Simulation summary

Compound & Space group & System & Theory & Result \\
\hline
ordered AlAs$_{0.5}$Sb$_{0.5}$ & C222 & -3% uniaxial deformation along [100] & PET-OMat-S (machine-learned potential) & energy relative to the unstrained cell 4.517 meV/atom; uniaxial stress, positive in tension -1.739 GPa \\
ordered In$_{0.25}$Ga$_{0.5}$Al$_{0.25}$P & Pm & biaxial ε$_∥$ = +1%, (010) plane & PBE & energy relative to the unstrained cell 1.995 meV/atom; mean in-plane stress, positive in tension 1.529 GPa \\
niobium(IV) selenide & - & ultrathin sheet, biaxial in-plane strain ε = +0.5% & PET-MAD-S 1.6 (machine-learned potential) & energy relative to the unstrained cell 0.518 meV/atom; mean in-plane stress, positive in tension 0.466 N/m \\
ordered Hf$_{0.25}$Ti$_{0.75}$O$_2$ & P-4m2 & biaxial ε$_∥$ = -0.5%, (100) plane & SevenNet-0+D3(BJ) (machine-learned potential) & energy relative to the unstrained cell 0.548 meV/atom; mean in-plane stress, positive in tension -1.459 GPa \\